Simulation summary

the aqueous cleavage of the Si-As bond of SiH2(OH)-AsH2 (a cluster model of arsenic-doped silicon) by HF, 3 further explicit waters, etchant at 1 mol/L, associative path by ωB97M-V/SMD//B3LYP-D4 (remark: this method missed its lab check) => free energy of the pre-reaction complex with respect to the isolated reactants at 25 °C 25.0 kJ/mol, relative Gibbs free energy of TS1 (Si-F bond forming and 2 H transfers, 25 °C, separated reactants set to zero) 55.6 kJ/mol, G(adduct intermediate) − G(separated reactants) at 25 °C 48.6 kJ/mol, G_rel of the second TS (Si–As bond rupture with 2 H transfers, 25 °C, isolated reactants = 0) 57.0 kJ/mol, relative Gibbs energy of the post-reaction complex (25 °C, separated reactants as zero) -67.3 kJ/mol
product complex of the gas-phase protolysis Pt(acac)2 + HI → Pt(acac)I + Hacac, singlet; Hacac: acetylacetone (enol), acac: acetylacetonate by PW6B95-D3(BJ)//ωB97X-D3(BJ) (remark: not checked against measurements) => relative enthalpy at 298 K (vs. separated reactants) -68.5 kJ/mol
interstitial F in amorphous In-Ga-Zn oxide (In:Ga:Zn = 1:4:1), at a site where it rests at charge -1 as a fluoride ion, with F bonded to Ga at 1.91 Å, Ga at 2.09 Å, Fermi level at the conduction band minimum, against ½F2 by HSE06 (remark: a learned potential made the glass; not checked against measurements; one site in one model) => E_f (q = -1) -3.48 eV
reaction tmeda* → CH3N(CH2)CH2CH2N(CH3)CH3* + H* on Al/Ni-terminated NiAl(110), tmeda: tetramethylethylenediamine by r²SCAN+rVV10//rev-vdW-DF2 (remark: the same calculation in rev-vdW-DF2 missed its lab check) => transition-state energy relative to the adsorbed reactant 1.21 eV, ETS − E(gas-phase reactant) -0.36 eV
OsAl (Pm-3m), randomly placed Os vacancies, 6.1 per 100 lattice sites, or 12% of the Os sites by LDA on PBEsol geometries => g(EF), electronic density of states per atom at the Fermi level 0.67 states/(eV atom)
a-In-Ga-O (cation ratio In:Ga = 1:5), Ga atom (neighbours O at 1.87, 1.88, 1.91, 1.91 and 2.09 Å; nearest metal Ga at 2.86 Å; 4.74 Å from the defect) at an O vacancy holding one H (charge 0; as H on metal; the missing O was bonded to 3 Ga; nearest metals Ga at 1.9 Å, Ga at 1.9 Å, Ga at 2.0 Å, Ga at 3.1 Å and Ga at 3.6 Å) by LAK on r²SCAN geometries (remark: not checked against measurements; a learned potential made the glass; the isotropic part lacks core polarization; this form is never the stable one in HSE06) => a_iso for ⁶⁹Ga 73.6 MHz, ⁶⁹Ga principal HFCC (smallest in magnitude) 72.0 MHz, intermediate-magnitude principal value of the ⁶⁹Ga hyperfine tensor 72.7 MHz, ⁶⁹Ga hyperfine coupling Azz (largest-magnitude principal value) 76.0 MHz
acid-assisted Si–F hydrolysis of SiH3-F in water (acid: H3O⁺), plus 3 explicit H2O, etchant conc. 1 M, proceeding associatively by ωB97M-V/SMD//B3LYP-D4 (remark: this method missed its lab check; probably too high, as the hydronium must stay beside the bond) => free energy of the pre-reaction complex with respect to the isolated reactants at 25 °C 30.4 kJ/mol, G(adduct intermediate) − G(separated reactants) at 25 °C 45.4 kJ/mol, Gibbs free energy ΔG at 25 °C of the second transition state, in which the Si–F bond breaks and H is transferred, referenced to infinitely separated reactants 72.1 kJ/mol, relative Gibbs energy of the post-reaction complex (25 °C, separated reactants as zero) 62.5 kJ/mol
the gas-phase dissociation WH4⁻ → WH3⁻ + H by ωB97M-V//ωB97X-D3(BJ) (remark: not checked against measurements) => 0 K dissociation energy 3.03 eV
N_O defect near the interface between amorphous HfO2 and the amorphous In3GaZn2O8 beneath it, 6.4 Å from interface 1 on the amorphous In3GaZn2O8 side by r2SCAN (remark: one site in one model; the glass itself may hold the carrier; includes a wider rearrangement of the stack; the same calculation in HSE06 missed its lab check) => thermodynamic charge-state transition energy (+3/+2) measured from the valence band top of amorphous In3GaZn2O8 0.34 eV, thermodynamic charge-state transition energy (+2/0) measured from the valence band top of amorphous In3GaZn2O8 0.89 eV, thermodynamic charge-state transition energy (+2/-1) measured from the valence band top of amorphous In3GaZn2O8 0.90 eV
amorphous In-Ga-Zn oxide (In:Ga:Zn = 1:3:2), O atom (neighbours Ga at 1.92 Å (which has 4 O), In at 2.17 Å (5 O), In at 2.22 Å (6 O), In at 2.47 Å (6 O)), defect-free, quenched sample 1 by r2SCAN (remark: not checked against measurements; a learned potential made the glass) => initial-state oxygen 1s core-electron binding energy minus its mean value in the film without defects 0.20 eV
clean (111) surface of copper, surface Cu atom (bonded to 9 Cu, and to I of the adsorbate; level with the adsorbate-free surface's top heavy atom; one of 6 alike) beside reacted I2 (split into 2 × I (on Cu)), adsorbed at an areal density of 1.14/nm² by r²SCAN ΔSCF on r²SCAN+rVV10 geometries (remark: its lab check passed, but had no case like this; other products may be lower) => binding energy of the Cu 2p3/2 photoemission line (zero at the Fermi level, calibrated using one measured line) 932.70 eV, copper 2p3/2 core-electron binding energy shift (ΔCEBE) from the same level in the substrate -0.10 eV, Cu 2p3/2 BE shift from the substrate line (initial-state part only) -0.23 eV, final-state contribution to the Cu 2p3/2 core-level shift relative to the substrate peak 0.13 eV
gas-phase ligand exchange between TaI5 and Al(CH3)2Cl to form TaClI4 and Al(CH3)2I by ωB97X-D3(BJ) => reacting Ta-I bond length in reactant 1 2.61 angstrom, Mayer's bond order for the reacting tantalum-iodine bond in the first-listed reactant 1.26, q_Hirshfeld(Ta) in the first reactant 0.34 e, reacting Al-Cl bond distance in reactant 2 2.11 angstrom, Mayer bond order of the reacting Al-Cl bond in the second reactant 1.14, q(Al) (Hirshfeld, second reactant) 0.58 e